When the ordered W0.6Mo0.4 (0001) surface (R-3m, No. 166) (4.5 Å film) is calculated with PBEsol+DMFT, the calculated E_gap is 0.00 eV.
We ran DFT-HSE06 on the Ni2PtTi2 (100) surface (P4/mbm, No. 127) (10.1 Å film) and found that its calculated E_gap is 0.00 eV.
We ran DFT-r2SCAN on a cadmium-on-copper substitution in CuCo2Hf3 (P4/mmm, No. 123) (1 in 4) and found that its average DOS within approximately ±0.4 eV of the Fermi level is 0.586 states/eV per atom, its spin polarisation of the electronic states near the Fermi level is 34.20 %, its net spin magnetization integrated over the cell is 6.38 μ_B and its largest single-site spin moment (m_max) is 1.514 μ_B.
We ran DFT-HSE06 on the (010) surface of Cd2HgSSe2 (Cmc21) (3.7 Å film) and found that its calculated E_gap is 2.31 eV.
We ran PET-OMat-S (machine-learned potential) on AuMg2BaSi (I4mm, No. 107) and found that its Voigt–Reuss–Hill shear modulus is 23.83 GPa, its Young's modulus (Voigt–Reuss–Hill average) is 61.05 GPa, its elastic constant C11 is 83.31 GPa, its elastic constant C12 is 21.35 GPa, its elastic constant C13 is 36.01 GPa and its elastic constant C33 is 65.19 GPa.
When Ca2ScTaO6 (Fm-3m) is calculated with QSGW, the calculated E_gap is 6.27 eV.
When a neutral vacancy on the selenium sublattice (site 1 of 3) in TiHfSe3Te (Pm, No. 6) (24-atom cell, from the pure elements) is calculated with r2SCAN+D3(BJ), the formation energy is 3.17 eV.
We ran DFT-r2SCAN on a zinc-on-manganese substitution in Au2Mn (Pnma, No. 62) (1 in 8) and found that its average DOS within approximately ±0.4 eV of the Fermi level is 0.378 states/eV per atom, its spin polarisation of the electronic states near the Fermi level is -3.55 %, its net spin magnetization integrated over the cell is 4.282 μ_B and its largest single-site spin moment (m_max) is 4.184 μ_B.
When the Rh2YB2C (100) surface (I4/mmm, No. 139) (5.6 Å film) is calculated with r2SCAN+SOC, the average DOS within approximately ±0.2 eV of the Fermi level is 0.344 states/eV per atom.
When a cadmium-on-bismuth substitution (8-fold site) in Bi5La3Mg (P6_3/mcm, No. 193) (1 in 20) is calculated with DFT (LDA) (remark: doubtful: it includes the strain energy of another functional's geometry), the substitution energy E_sub is 0.46 eV.
We ran DFT-PBEsol on the (100) surface of SrCrMn2F8 (Cmmm) (10.5 Å film) (remark: not the ground state) and found that its electron affinity is 3.45 eV.
When Ga5N2PAs2 (R3m, No. 160) is calculated with DFT-PBEsol, the lowest zone-centre optic mode frequency (negative when imaginary) is 45.58 cm-1.